At the r2SCAN level, an O atom (bonded to 2 In, 1 Ga and 1 Zn; 3.44 Å from the defect) at an O vacancy (charge 0; the missing O was bonded to 2 In and 1 Ga; nearest metals Ga at 1.7 Å, In at 1.9 Å, In at 2.7 Å, In at 3.5 Å and In at 3.6 Å) in amorphous InGaZnO4 (a-InGaZnO4) (remark: not checked against measurements; a learned potential made the glass; with the core hole its sign may differ) shows an initial-state O 1s binding-energy shift (relative to its element's mean in the defect-free film) of -0.29 eV and an initial-state O 1s binding-energy shift (relative to the same atom without the defect) of 0.03 eV.